Computed values

Within r²SCAN+D3(BJ), FeN3O3Br in P63mc (at 3 GPa) (remark: doubtful) is found to have a directionally averaged hole effective mass (harmonic mean) of 2.345 mₑ.

GeSe2 in I-42d was studied in LDA (remark: doubtful: it relaxed to a cell whose proportions differ from the given one's by over 8%), where its directionally averaged hole effective mass (harmonic mean) equals 0.336 mₑ.

AlO in Imm2, No. 44 (under biaxial strain of -1% in the (010) plane) was studied in vdW-DF2, where its directionally averaged hole effective mass (harmonic mean) equals 1.504 mₑ, its E_strain equals 2.081 meV/atom and its average in-plane normal stress (+ tensile, − compressive) equals -2.173 GPa.

LiGe2P3 in Cc was studied in PBEsol (remark: doubtful: it relaxed to a cell whose proportions differ from the given one's by over 8%), where its directionally averaged hole effective mass (harmonic mean) equals 0.250 mₑ and its energy per atom referenced to the Imm2 atomic arrangement equals -6.131 meV/atom.

Within TASK, Cs₂I₆LiY in Fm3̄m, No. 225 (+2% uniaxial deformation along [110], cell otherwise fixed) (remark: doubtful) is found to have a directionally averaged hole effective mass (harmonic mean) of 1.085 mₑ.

Within rVV10, C₂H₈N₂ in P2₁/c, No. 14 (under 1 GPa) (remark: doubtful: two programs disagree under rVV10) is found to have a directionally averaged hole effective mass (harmonic mean) of 1.134 mₑ.

Within PBEsol, COScY in R3̄m, No. 166 (remark: doubtful: the gap is so narrow that the bands may be inverted) is found to have a directionally averaged hole effective mass (harmonic mean) of 0.348 mₑ.

SnB2Te4 in I422 was studied in r2SCAN, where its directionally averaged hole effective mass (harmonic mean) equals 0.327 mₑ.

Within HSE06, GeO₅Sc₂ in C2/c, No. 15 (+2% [010] uniaxial strain) (remark: doubtful) is found to have a directionally averaged hole effective mass (harmonic mean) of 1.460 mₑ.

ordered ZnSnAs₁.₅P₀.₅ in C2, No. 5 was studied in r2SCAN, where its directionally averaged hole effective mass (harmonic mean) equals 0.106 mₑ.

Cs4Mg2Cd2Sb3As in Fmm2 (at 2 GPa) was studied in mBJ, where its directionally averaged hole effective mass (harmonic mean) equals 0.495 mₑ.

Al₃As₇Ga₃In in R3m, No. 160 (under biaxial strain of -1.5% in the (0001) plane) was studied in r2SCAN, where its directionally averaged hole effective mass (harmonic mean) equals 0.257 mₑ, its E_strain equals 5.494 meV/atom and its average in-plane normal stress (+ tensile, − compressive) equals -2.548 GPa.

ordered C₂Se₀.₅S₂.₅ in Pc, No. 7 (under 2 GPa) was studied in r²SCAN+D3(BJ)-ATM+SOC, where its directionally averaged hole effective mass (harmonic mean) equals 0.916 mₑ.

Ca₄O₁₀Sn₃ in I4/mmm, No. 139 was studied in r2SCAN, where its directionally averaged hole effective mass (harmonic mean) equals 1.199 mₑ.

Within SCAN, Ba5Bi2OSe in P4/mmm (on the lattice of Ba5Bi2OTe) is found to have a directionally averaged hole effective mass (harmonic mean) of 0.221 mₑ.

Within r2SCAN, Cs₃O₄Sb in Imm2, No. 44 (remark: doubtful) is found to have a directionally averaged hole effective mass (harmonic mean) of 4.230 mₑ.

Br₂Cl₄Cs₂Te in I4/mmm, No. 139 was studied in WC, where its directionally averaged hole effective mass (harmonic mean) equals 1.793 mₑ.

Within optB88-vdW, cubic BaO₃Ti in Pm3̄m, No. 221 (under 12 GPa) (remark: doubtful) is found to have a directionally averaged hole effective mass (harmonic mean) of 1.070 mₑ.

Si3GeC2 in Cmc21 (-0.5% uniaxial strain along [100]) was studied in SCAN+rVV10, where its directionally averaged hole effective mass (harmonic mean) equals 0.547 mₑ.

Ga₂O₆Sr₃ in R3̄c, No. 167 was studied in r2SCAN (remark: doubtful), where its directionally averaged hole effective mass (harmonic mean) equals 3.554 mₑ.

NaBaLaBr6 in P3 (+1% biaxial strain in the (0001) plane, other dimensions held) was studied in r²SCAN+D4 (remark: doubtful), where its directionally averaged hole effective mass (harmonic mean) equals 1.969 mₑ.

C₆H₈O₄ in P1, No. 1 (under 1 GPa) was studied in r²SCAN+D3(BJ), where its directionally averaged hole effective mass (harmonic mean) equals 4.316 mₑ.

Within r2SCAN, half-Heusler TiNiGe in F-43m (+2.4% uniaxial strain along [111]) is found to have a directionally averaged hole effective mass (harmonic mean) of 0.791 mₑ, an E_strain of 6.539 meV/atom and a uniaxial stress (tension positive) of 5.848 GPa.

Within rVV10, CCl₂F₃I in Cmce, No. 64 is found to have a directionally averaged hole effective mass (harmonic mean) of 1.294 mₑ.

calcite-type BInO₃ in R3̄c, No. 167 was studied in LDA, where its directionally averaged hole effective mass (harmonic mean) equals 1.522 mₑ.

Ge₄O₉Pb in C2, No. 5 was studied in PBEsol (remark: doubtful), where its directionally averaged hole effective mass (harmonic mean) equals 2.970 mₑ.

Within r2SCAN, ordered Ti₀.₅Zr₀.₅O₂ in C2/m, No. 12 (+1.5% [001] uniaxial strain) is found to have a directionally averaged hole effective mass (harmonic mean) of 2.485 mₑ, a median of the optical transition energies of 7.344 eV, an E_strain of 1.514 meV/atom and a uniaxial stress (tension positive) of 2.593 GPa.

Measurements on unstrained CdS (wurtzite, zincblende) find a hole mass of 0.8 m_e (300 K). CdS in R3m, No. 160 (+3% uniaxial deformation along [11̄00], cell otherwise fixed) was studied in LDA, where its directionally averaged hole effective mass (harmonic mean) equals 0.318 mₑ, its E_strain equals 6.548 meV/atom and its uniaxial stress (tension positive) equals 2.914 GPa.

ClHSTi in R3m, No. 160 (under biaxial strain of +1.6% in the (0001) plane) was studied in r²SCAN+D3(BJ), where its directionally averaged hole effective mass (harmonic mean) equals 1.214 mₑ, its E_strain equals 5.541 meV/atom and its average in-plane normal stress (+ tensile, − compressive) equals 3.699 GPa.

PbSe₂Te₄Zn₅ in P3m1, No. 156 (with the lattice vectors of HgZn₅Se₂Te₄) was studied in PBEsol, where its directionally averaged hole effective mass (harmonic mean) equals 0.349 mₑ.

Within PBEsol, a sheet of ordered W₀.₅Mo₀.₅S₁.₅Se₀.₅ (-2% in-plane uniaxial strain perpendicular to the shortest lattice vector) is found to have a directionally averaged hole effective mass (harmonic mean) of 0.522 mₑ, an E_strain of 5.086 meV/atom and a 2D uniaxial stress σ (positive in tension) of -2.851 N/m.

Within LDA, alpha-GeSe (+0.75% [010] uniaxial strain) (remark: doubtful) is found to have a directionally averaged hole effective mass (harmonic mean) of 1.533 mₑ.